Computed values

Crystal  Case  Theory  Remark  Differential reaction energy per molecule from 2.74 to 4.11 molecules/nm² (negative = favorable) [eV]
bare α-Al2O3(1-102) slab  ordered monolayer of the amine C6H7N (R-NH2 → RNH2*, R = phenyl)  BEEF-vdW on rev-vdW-DF2 geometries  not checked against measurements; a small difference, which magnifies errors  -1.2